DFT results

compound  system  method  remark  minimum Pd–La interatomic distance in charge state -2 [Å]
bixbyite lanthanum oxide  interstitial Pd (Pd_i)  HSE06  the guest may have taken a host atom's site  2.67